Computed values

1. amorphous oxide of Ga and Zn in the atomic ratio 2:1, O atom (bonded to 2 Ga and 2 Zn; to 2 Ga and 1 Zn without the defect; 2.49 Å from the defect) at an O vacancy (charge 0; the missing O was bonded to 2 Ga and 2 Zn; nearest metals Ga at 1.4 Å, Ga at 1.6 Å, Zn at 2.1 Å, Zn at 2.6 Å and Ga at 3.4 Å): LAK on r2SCAN geometries (remark: such values missed their lab check; a learned potential made the glass; the sign means little, as η is near 1) ¹⁷O NMR quadrupolar coupling parameter C_Q 3.89 MHz
2. HfMoSi in Pnma, structure optimized with r2SCAN, axes chosen so that c > a > b: r²SCAN Sharvin conductance per unit area through the (111) plane 0.332 ×10¹⁵ S/m²
3. dissociative ionization of gas-phase C2H6 by electron impact to give C2H5⁺ + H + 2e⁻, parent molecule: ethane: PBE0-D3(BJ)//ωB97X-D3(BJ) thermodynamic threshold (T = 0 K) 12.29 eV
4. t-ZrO2 (101) slab in vacuum (P42/nmc, 10 cation layers), orientation given in the axes of a 3.6 × 3.6 × 5.2 Å cell, both faces clean: r2SCAN+rVV10 (remark: not checked against measurements) average nearest-neighbour bond length in cation plane 1 counted inwards from the surface (mean of upper and lower faces) 2.160 angstrom, average nearest-neighbour bond length in cation plane 2 counted inwards from the surface (mean of upper and lower faces) 2.162 angstrom, average nearest-neighbour bond length in cation plane 3 counted inwards from the surface (mean of upper and lower faces) 2.160 angstrom, average nearest-neighbour bond length in cation plane 4 counted inwards from the surface (mean of upper and lower faces) 2.158 angstrom, average nearest-neighbour bond length in cation plane 5 counted inwards from the surface (mean of upper and lower faces) 2.157 angstrom